Computed values

gaseous Co(SiCl3)(CO)3 (name: tricarbonyl(trichlorosilyl)cobalt) was studied in B2GP-PLYP-D3(BJ)//ωB97X-D3(BJ) (remark: not checked against measurements; the double hybrid and the other functionals disagree; spin-contaminated), where its IP_ad equals 8.92 eV, its electron affinity E(optimized neutral) − E(optimized anion) equals 1.87 eV and its VDE (anion) equals 2.84 eV.
the intermediate in the aqueous cleavage of the Si-C bond of Si(OSiH3)3-CH3 (a cluster model of a low-k organosilicate) by F⁻ (3 further explicit waters, etchant at 1 mol/L, associative path; at this point: adduct) was studied in B3LYP-D4/C-PCM, where its Si–C distance to the leaving group equals 1.873 Å, its silicon–fluorine distance in the new bond equals 1.764 Å and its entering group–reaction centre–leaving group bond angle equals 91 °.
Cl adatom on Rh(211) precovered with 23.4 Si atoms per nm² (cell cross-section 1.07 nm^2) was studied in optB88-vdW//rev-vdW-DF2 (remark: the same calculation in rev-vdW-DF2 missed its lab check on clean surfaces; the surface itself rearranges; the layer rearranges into a lower form than its reference; an adsorbed state may be short-lived; the layer has a lower arrangement that the search missed), where its adsorption energy E_ads (negative = bound) equals -3.44 eV and its weakening of adsorption relative to the clean surface (positive if weaker) equals 0.40 eV.
Within PBEsol on r²SCAN geometries, slip by 1/2[1-11] on (110) in Mo (Im-3m) (under 2% compressive biaxial strain in the plane) (remark: not checked against measurements) is found to have a γ_usf with in-plane atomic positions held fixed and relaxation along the plane normal of 1412 mJ/m².
Within scalar-relativistic LDA, an isolated pair of neutral F and Lu atoms (lowest electronic state found, head-on collision, by centre-of-mass energy) (remark: not checked against measurements) is found to have an internuclear separation at closest approach for E = 1000 eV of 0.4874 Å and an internuclear separation at closest approach for E = 3000 eV of 0.3338 Å.
Within r²SCAN+rVV10, wurtzite Al0.67Sc0.33N in which Be replaces 12.5% of the cations and 4.17% of the N sites are left vacant for charge compensation (fully relaxed Al26Sc16Be6N46 supercell, one special quasi-random structure) is found to have a volume per cation site of 22.50 Å³, a c/a of 1.484 and a mean wurtzite internal parameter u of 0.4147.
Within r²SCAN, TiN (Fm-3m) (in tension along [211], other stresses relaxed) is found to have a transverse strain perpendicular to the loading direction and to [01-1] at 1% tensile strain of -0.3 %, a transverse strain perpendicular to the loading direction and to [01-1] at 2.5% tensile strain of -0.6 %, a transverse strain perpendicular to the loading direction and to [01-1] at 5% tensile strain of -1.3 %, a transverse strain perpendicular to the loading direction and to [01-1] at 7.5% tensile strain of -1.8 %, a transverse strain perpendicular to the loading direction and to [01-1] at 10% tensile strain of -2.3 % and a transverse strain perpendicular to the loading direction and to [01-1] at 12.5% tensile strain of -2.7 %.
Within RPBE + Boltzmann transport with electron-phonon scattering, B2 ScAl (remark: the same calculation in r2SCAN missed its lab check on Hall coefficients for a constant mean free path) is found to have an ordinary Hall coefficient R_0 in the weak-field limit at 295 K (negative for electron-like carriers) of -0.792 ×10⁻¹⁰ m³/C and a 295 K carrier Hall mobility (phonon scattering only) of 4.7 cm²/Vs.
Within optB88-vdW//r²SCAN+rVV10, (cyclopentadienyl)tris(dimethylamido)hafnium adsorbed on a full inhibitor layer of pivalic acid (bound by tBuCOOH → C5H9O2* + ½ H2; 3.4 per nm²) on bare Cu(111) (1.48 nm² cell) (remark: not checked against measurements) is found to have a molecular adsorption energy, E(surface + molecule) − E(surface) − E(molecule) of -0.84 eV.
An O atom (of a hydroxyl; neighbours In at 2.12 Å (which has 5 O), In at 2.31 Å (6 O); H at 0.979 Å; 0.98 Å from the defect) at interstitial H (charge +1; as a hydroxyl; nearest metals In at 2.5 Å, Ga at 2.6 Å, In at 2.7 Å, In at 2.7 Å and In at 2.8 Å) in a-InGaZnO (In:Ga:Zn = 3:1:1) was studied in r²SCAN ΔSCF (remark: a learned potential made the glass; without the cell's charged background, about 0.2 eV higher per unit of positive charge), where its ΔE_B(O 1s) with respect to the pristine-film O average equals 1.42 eV.
one K atom on free-standing monolayer 1T-HfSe2 with one Se vacancy in the upper face was studied in r²SCAN+rVV10 (remark: this method missed its lab check; may not be converged), where its E_TS − E_free atom for penetration through the sheet equals 2.63 eV, its transition-state energy of through-layer migration, bulk potassium as reference equals 3.56 eV and its energy at the top of the pass-through path measured from the adatom state on the pristine monolayer equals 5.30 eV.
Within r²SCAN-D4//PBE0-D3(BJ), the gas-phase reaction GeCl2(NMe2)2 → GeCl(NMe2)2 + Cl is found to have a bond dissociation energy at 298 K (as an enthalpy) of 378.8 kJ/mol.
the gas-phase electron-impact dissociative ionization e + GaBr3 → GaBr2⁺ + Br + 2e was studied in CCSD(T)//ωB97X-D3(BJ) (remark: not checked against measurements), where its thermodynamic threshold (T = 0 K) equals 11.31 eV.
Within transition-state theory on r²SCAN+rVV10, one H2O molecule in amorphous phosphosilicate with a 1:8 phosphorus-to-silicon atom ratio (represented by Si32P4O74) (one amorphous cell, at its Si9P2O11 ring bottleneck, nearest atom 1.54 Å from the center in the gas-free matrix, minimum penetrant–matrix distance H–O 1.61 Å) (remark: not checked against measurements; the glass is a bond-switching model; may hold only below about 10^4 Pa; uncertain by an order of magnitude or more; a real film may be far more permeable) is found to have a decadic logarithm of the gas permeability coefficient in mol·m⁻¹·s⁻¹·Pa⁻¹ for that cell at infinite dilution and 25 °C of -20.2.
A complex of a F-on-O substitution and a Hf monovacancy in hafnium(IV) oxide (HfO2) (Pca2_1) (most favourable atomic arrangement for each defect charge) was studied in DD-r²SCAN (remark: not checked against measurements), where its minimum eigenvalue of the elastic dipole tensor P(q = -3), electron chemical potential at the VBM (positive for a defect that expands the host) equals 4.5 eV, its second-largest principal value of the elastic dipole tensor P_ij at q = -3 with the Fermi level at the valence band edge (positive sign for expansion) equals 13.5 eV and its largest principal value of the elastic dipole tensor in charge state -3 with the Fermi level at the VBM (positive for lattice expansion) equals 15.2 eV.
Within ωB97M-V with measured sublimation enthalpies and rev-vdW-DF2's formation energy of the solid, the reaction CoH(PF3)4(g) + SiH3N(CH3)2(g) → CoSi(s) + 4 PF3(g) + CH3NCH2(g) + 5/2 H2(g) (remark: this method missed its lab check) is found to have a reaction enthalpy ΔH at T = 298 K of 0.86 eV.
As on Ga's site at the antiphase boundary on (110) in GaP (F-43m) (after sliding sideways from the ideal structure, charge 0) was studied in r²SCAN (VASP) (remark: not checked against measurements; the reference site may not be converged), where its ΔE_seg (site adjacent to the fault plane, nearest position, negative = segregation favored) equals -0.568 eV.
Within optB88-vdW//r²SCAN+rVV10, the reaction PCl3 → PCl2* + Cl* (opening one of the surface's Si-Ge bonds) on H/Si0.5Ge0.5(100)-(2×1) (two H per dimer, one on each atom) (simulation cell cross-section 1.22 nm²) (remark: not checked against measurements; one random arrangement of the alloy) is found to have a reaction energy to the adsorbed products relative to the separated reactants (annealed surface) of -1.05 eV.
Within r²SCAN with HSE06 band edges, a Si-on-Al substitution in α-aluminum(III) oxide (chemical potentials referenced to the elemental phases) (remark: not checked against measurements) is found to have a ΔH_f (E_F = E_VBM + E_g/2) of 2.06 eV and a favored charge state for the Fermi level at the gap center of 1 e.
Within HSE06 + transition-state theory with a kT/h prefactor, oxygen atom at a regular site near the amorphous HfO2/amorphous InGa3Zn2O8 interface (0.9 Å into the amorphous HfO2 from interface 2, total charge +1, reaction: O-H → H on another O, sought towards the channel's middle) (remark: one path at one site in one model; not checked against measurements) is found to have a log10 k_−1 (k_−1 in s⁻¹, reverse step, ZPE-corrected) at 125 °C of 5.5 and a log10 k_−1 (k_−1 in s⁻¹, reverse step, ZPE-corrected) at 400 °C of 8.8.
Within r²SCAN, Al on Ru's site in amorphous Ru70Ta30 (mean over sites) (remark: not checked against measurements; a learned potential made the glass; sites were chosen for an easy hop of the host's atom) is found to have a binding energy to a neighboring Ru vacancy (positive = attractive) of 0.15 eV and a jump barrier into an adjacent ruthenium vacancy of 0.26 eV.
H atom transfer from adsorbed SiH2Br to the Si-terminated C54-TiSi2(111) surface, leaving SiHBr* was studied in r²SCAN+rVV10//rev-vdW-DF2 (remark: the same calculation in rev-vdW-DF2 missed its lab check), where its transition-state energy relative to the adsorbed reactant equals 0.24 eV.
the aqueous-phase ligand substitution step [SiO2(OH)2]²⁻ + C6H5NO2 ⇄ [SiO2(C6H4NO2)(OH)]²⁻ + H2O (ligand, in any protonation state: picolinate) was studied in ωB97M-V/SMD//B3LYP-D4 with 12 explicit outer waters plus a DLPNO-CCSD(T) correction found without them (remark: not checked against measurements, and ωB97M-V/SMD's mean absolute error on binding constants is 1.8 log units), where its log K at 25 °C equals -8.2.
Within GGA-PBEsol, the band of the antisymmetric Ge-H stretch of GeH3 bonded to Ge (one mode per cell) at the reacting site before the step GeH3* → GeH* + H2(g) (at two bonded surface atoms (Ge-GeH3 and Ge-H)) on Si(110) with adsorbed H covering the rest of the surface (supercell cross-section 1.3 nm²) is found to have a harmonic frequency ω of 2075 1/cm.